DFT results

- 2H-MoS2 (P63/mmc), interstitial Pt: DD-RSH-CAM (remark: this charge state isn't settled) Pt–S nearest-neighbour bond length for charge +1 2.19 Å
- β-Si3N4(0001) with 6.0 NH2 and 6.0 NH per nm², band of the symmetric N-C stretch of CH3 bonded to N (mixed with the rock of CH3 bonded to N; one mode per cell) at the reacting site after the step N-H* + SiMe3(NMe2) → N-SiMe2(NMe2)* + CH4, 1.5 nm² cell: rev-vdW-DF2 (remark: not checked against measurements; the product may have lower forms) infrared intensity per cell for polarization perpendicular to the surface 14 km/mol
- (0001) face of bare cobalt, ordered monolayer of the carboxylic acid C5H10O2 (R-COOH → RCOO* + ½ H2, R = butyl), 5.44 molecules/nm², 2 per cell: rev-vdW-DF2 (remark: this kind of calculation missed its lab check; such tilts were far too large) mean tilt angle θ of the tails relative to the surface normal 28 degrees
- diamond cubic Si (Fd-3m), interstitial Nb, in its lowest form at each charge: DD-r2SCAN relaxation volume for q = +2, E_F at the VBM 12.4 Å³, relaxation volume in charge state +2 with the Fermi level at the conduction band minimum 7.0 Å³, linear strain dependence of the formation energy under in-plane biaxial tension on (001), defect charge +2, Fermi level pinned at the valence band edge -97 meV/%, strain derivative of the defect formation energy under uniaxial tension along [110], charge state +2, Fermi level at the VBM -45 meV/%
- hydroxylated monoclinic HfO2(001), with 7.6 bridging OH per nm², band of the O-H stretch of OH bonded to two Hf (4 modes per cell) at the reacting site before the step O-H* + HfCl4 → O-HfCl3* + HCl, 1.1 nm² cell: r2SCAN+rVV10 mean bond distance of the stretching bonds 0.961 Å, Cartesian interatomic force constant along the bond 49.6 eV/Å²
- the reaction WOI2* → WOI* + I* on Si-terminated tetragonal WSi2(112): optB88-vdW//rev-vdW-DF2 (remark: this method puts whole depositions too far uphill; the surface itself rearranges) reaction energy relative to isolated adsorbed species, without coadsorbate interactions -0.58 eV
- sphalerite-type GaN with Ca and Ta occupying 25% and 12.5% of the cation sublattice, respectively, zero stress, one Ga30Ca12Ta6N48 special quasirandom structure (SQS): r2SCAN+rVV10 average AIM (Bader) charge of Ga 1.61 e, average AIM (Bader) charge of Ta 2.44 e, average AIM (Bader) charge of Ca 1.45 e, average AIM (Bader) charge of N -1.67 e
- LiRuGa2 (Fm-3m), r2SCAN structure: LAK + Boltzmann transport with a constant relaxation time (remark: the same calculation in r2SCAN missed its lab check on Hall coefficients for a constant mean free path; the mean Hall coefficient's sign depends on the scattering that is assumed) ordinary Hall effect (OHE) coefficient at 295 K (weak field, negative for electrons) 0.532 ×10⁻¹⁰ m³/C
- Cu2O(100) with 5.6 bridging OH per 100 Å² (model for the native oxide on copper), HfCl4 adsorbed on a full inhibitor layer of 3-hexyne (bound by hexyne + H* → C6H11*; 2.8 per nm²), 1.43 nm² slab cell, gas phase at 10 Pa: transition-state theory on r2SCAN+rVV10 (remark: not checked against measurements; it binds more strongly between the inhibitors; with estimated vibrations) log10(equilibrium coverage) of the molecularly adsorbed species at 250 °C, as a fraction of sites and with reactions neglected -0.1
- fluorinated α-Al2O3(0001), with 5.1 terminal F and 5.1 bridging F per nm², recoil ejection of AlF from the surface, kick along the outward normal to the group AlF as a whole, which has 2 Al-O and 1 Al-F bonds to the surface and whose Al lies 1.61 Å below the highest atom, 1.37 nm² cell at 0 K, one trajectory after a recoil of 14.15 eV: r2SCAN molecular dynamics maximum slab-atom displacement d_max as the AlF clears the surface 0.40 Å
- pair of neutral K and Ag atoms in vacuum, lowest state identified, atoms colliding head-on, vs. initial relative kinetic energy: scalar-relativistic Hartree-Fock (remark: not checked against measurements) internuclear separation at closest approach for E = 1 eV 2.332 Å, internuclear separation at closest approach for E = 3 eV 2.039 Å, internuclear separation at closest approach for E = 10 eV 1.682 Å, internuclear separation at closest approach for E = 30 eV 1.375 Å, internuclear separation at closest approach for E = 100 eV 1.061 Å, internuclear separation at closest approach for E = 300 eV 0.816 Å
- a-TiO2 with 4.1 OH groups per nm² after chemisorption of Ru(PhEt)(Et-chd) at a surface O-H site to form O-Ru(PhEt)(Et-chd·H)*, reaction Ru(PhEt)(Et-chd·H)* + H2 → RuH(PhEt)* + Et-chd·H2, 1.46 nm² of surface per supercell: r2SCAN+rVV10 (remark: not checked against measurements; a higher saddle may lie on the way; a lower path may exist; one patch of a glass that a learned potential made; the precursor's own reaction is doubtful; the saddle may be that of another motion) transition-state energy relative to the adsorbed state 1.28 eV, transition-state energy referenced to the reactants at infinite separation 1.19 eV
- the aqueous cleavage of the Si-N bond of Si(NH2)2(OH)-NH2 (a cluster model of silicon nitride) by OH⁻, 3 further explicit waters, etchant at 1 mol/L, associative path: LC-ωPBE-D3(BJ)/SMD//B3LYP-D4 (remark: this method missed its lab check) Gibbs free energy of the reactant complex relative to the separated reactants at 25 °C 11.0 kJ mol⁻¹, free energy of TS1 (Si–O formation with H transfer) relative to the isolated reactants at 25 °C 71.2 kJ mol⁻¹, free energy of intermediate 1 (adduct) at 25 °C with respect to the separated reactants 37.2 kJ mol⁻¹, ΔG of TS2 vs. separated reactants (H transfer, 25 °C) 43.9 kJ mol⁻¹, ΔG of the second intermediate vs. separated reactants (adduct, 25 °C) 21.3 kJ mol⁻¹, ΔG(TS3, Si–N cleavage) vs. separated reactants at 25 °C 25.0 kJ mol⁻¹
- electron ionization of gaseous AlH3(CO) with neutral loss of AlH3 to leave CO⁺ and 2 free electrons: PBE0-D3(BJ)//ωB97X-D3(BJ) (remark: not checked against measurements) thermochemical threshold E_th(0 K) 14.50 eV
- 4H-carborundum, oxygen interstitial, 4H polytype, charge -1, spin 1/2, about Cs symmetry, nucleus: C with 4 Si at 1.88 to 1.89 Å, 4.47 Å from the atom with the most spin, mean of 2 alike: PBEsol on HSE06 geometries (remark: this charge is never the stable one; probably depends on the cell's size) carbon-13 contact hyperfine coupling 24.5 MHz, axial component b of the carbon-13 hyperfine tensor (A∥ = a + 2b) 0.93 MHz, spin density integrated over the atom's Voronoi cell 0.012 electrons
- amorphous In-Sn-Zn oxide (In:Sn:Zn = 1:1:1): r²SCAN (remark: a learned potential made the glass; not checked against measurements) share of O atoms that are 2-coordinate 1 %, share of O atoms that are 3-coordinate 49 %, share of O atoms that are 4-coordinate 51 %, share of O atoms that are 5-coordinate 0 %
- (Mg, Si)-codoped w-AlN with Mg on 16.7% and Si on 16.7% of cation sites, zero stress, one Al32Mg8Si8N48 special quasirandom structure (SQS): HSE piezoelectrically stiffened longitudinal sound velocity along the c axis 10.72 km/s
- dissociation of CdH⁺ in vacuum into a neutral cadmium atom and a singly charged hydrogen cation: ωB97M-V//ωB97X-D3(BJ) (remark: not checked against measurements) dissociation energy (T = 0 K) 6.79 eV
- gaseous Si2H6, name: disilane: ωB97M-V without VV10//ωB97X-D3(BJ) μ_tot 0.00 D
- periodic bulk crystal of LaF3 (P-3c1), etch reaction LaF3(s) + 2 H(Me2amd)(g) → LaF(Me2amd)2(g) + 2 HF(g) (Me2amd = N,N'-dimethylacetamidinate): r2SCAN+rVV10 ΔE_overall per atom removed 5.59 eV
- CdI2-type hafnium(IV) sulfide, sodium interstitial: HSE (remark: a lower state may be missing; this method missed its lab check) most positive stable charge state 1 e, lowest stable defect charge state 0.00 e
- GaN (wurtzite), Lu content 33.3% of cation sites, (0001) thin film under -1% biaxial strain, one quasirandom Ga32Lu16N48 supercell: r2SCAN+rVV10 cell volume normalised by the number of cation sites 25.45 Å³, ratio of lattice constants c/a 1.600, u_avg (wurtzite internal parameter) 0.3828, σ_in-plane, mean (+ tensile, − compressive) -2.7 GPa
- oxidative attack of aqueous H2O2, accompanied by the H3O⁺ ion, on the Si–Ge bond of the Si(GeH3)(OH)2-GeH3 cluster representing SiGe, stepwise oxidation by 1 molar preassociated etchant with 3 added explicit waters: ωB97M-V/C-PCM//B3LYP-D4 (remark: this method missed its lab check; ωB97M-V's barriers for Ge and SiGe are far above those from measured etch rates) overall free-energy barrier ΔG‡ (25 °C, largest climb from the reactants or any earlier minimum) 69.1 kJ mol⁻¹, log10 of the pseudo-first-order Eyring rate constant per bond in s⁻¹ at 25 °C and 1 mol/L preassociated etchant 0.7
- amorphous InGaZnO4 (cooled at 270 K/ps), Ga atom (bonded to 5 O; 2.69 Å from the defect) at an O vacancy (charge +2; the missing O was bonded to 1 Ga and 2 Zn; nearest metals Zn at 2.2 Å, Zn at 2.4 Å, Ga at 2.5 Å, Ga at 2.7 Å and Ga at 2.7 Å): r²SCAN (remark: not checked against measurements; a learned potential made the glass; includes a lasting rearrangement of the glass; without the cell's charged background, about 0.2 eV higher per unit of positive charge; with the core hole its sign may differ) initial-state chemical shift of the Ga 1s binding energy from its mean in the defect-free film -0.19 eV, initial-state chemical shift of the Ga 1s XPS binding energy from the same atom's defect-free value 0.28 eV
- fourth intermediate in the aqueous cleavage of the Ge-O bond of Ge(OH)F2-OGe(OH)3 (a cluster model of GeO2) by OH⁻, 3 further explicit waters, etchant at 1 mol/L, associative path; at this point: adduct: ωB97M-V/SMD//B3LYP-D4 Ge-O Wiberg bond order (bond to the leaving group) 0.60, IAO partial charge of the central Ge 1.75 e, leaving-oxygen IAO charge -0.97 e
- F-doped amorphous In-Zn-O (one F_O, In:Zn = 2:1), O site with nearest neighbors before doping at 2.09, 2.22, 2.25 Å (In) and 2.47 Å (Zn), E_C − E_F = 0, energies referred to ½F2 and ½O2: HISS (remark: a learned potential made the glass; not checked against measurements; one site in one model; includes a lasting rearrangement of the glass) formation energy of the defect in the +1 charge state -1.37 eV
- ZrSi2 (zirconium disilicide) (Cmcm), neutral silicon vacancy, most stable Si vacancy, Si chemical potential set to that of the pure element: r2SCAN+rVV10 on rescaled r2SCAN geometries (remark: not checked against measurements) ΔE_f 0.9 eV
- aqueous [WO(O2)2(OH)(H2O)]⁻ ion, distorted pentagonal bipyramidal, singlet, ligand bound by 4 O; ligand, in any protonation state: peroxide: B3LYP-D4/C-PCM with no outer waters distance from the most positive H to its bonded O atom 0.971 Å, zero-point energy 136.7 kJ mol⁻¹, number of atoms directly bonded to the tungsten atom 7
- initially clean Ge(100)-p(2×2) with buckled dimers after adsorption of 18.8 O atoms per nm², removal of one surface atom as GeO(g), periodic surface cell, 1.28 nm² in area: RPBE//r2SCAN+rVV10 (remark: not checked against measurements; a rebuilt layer, which a real surface needn't reach; an upper bound) ΔE_removal at the most favorable site found, with any ligands drawn from the surface 2.67 eV
- non-crystalline In–Ga–Zn oxide with [In]:[Ga]:[Zn] = 1:2:1, Zn atom (neighbours O at 1.94, 1.97, 2.01 and 2.05 Å; nearest metal In at 2.96 Å; 4.78 Å from the defect) at an O vacancy holding two H (charge +1; as H2; the missing O was bonded to 1 In, 1 Ga and 1 Zn; nearest metals Ga at 2.0 Å, Zn at 2.0 Å, In at 2.9 Å, Ga at 3.1 Å and Ga at 3.2 Å): r²SCAN (remark: a learned potential made the glass; this form is never the stable one in HSE06) s-like net spin within the atom's PAW radius 0.003 electrons, p-orbital spin population in the atom's PAW sphere 0.002 electrons, net spin of d character in the atom's projector augmented-wave sphere 0.001 electrons
- splitting of a free CH2Br2 molecule into neutral CH2Br and Br fragments: B2GP-PLYP-D3(BJ)//ωB97X-D3(BJ) (remark: not checked against measurements) bond dissociation energy at 0 K 2.68 eV
- non-crystalline In–Ga–Zn oxide with [In]:[Ga]:[Zn] = 1:1:2, O atom (bonded to 1 Ga and 2 Zn; 3.71 Å from the defect) at interstitial H (charge -1; as a hydroxyl; nearest metals Ga at 2.3 Å, Zn at 2.4 Å, Zn at 2.5 Å, Ga at 2.6 Å and In at 2.8 Å): r²SCAN (remark: such values missed their lab check; a learned potential made the glass; metals trap two of the electrons, and in HSE06 such forms are almost never as stable as charge +1; includes a lasting rearrangement of the glass; the sign means little, as η is near 1) nuclear quadrupole coupling constant C_Q of ¹⁷O 4.58 MHz, electric-field-gradient (EFG) asymmetry η 0.96